monoclinic zirconium dioxide in P21/c, monoclinic, Ge_Zr–Y_Zr pair, charge 0, spin 1/2, about C1 symmetry, nucleus: Zr with 7 O at 2.02 to 2.36 Å, 2.12 Å from the atom with the most spin | PBEsol on HSE06 geometries (remark: a lower, rearranged state exists) | quadrupole interaction constant eQV_zz/h for zirconium-91: -40.6 MHz | Voronoi spin population of the atom: -0.012 electrons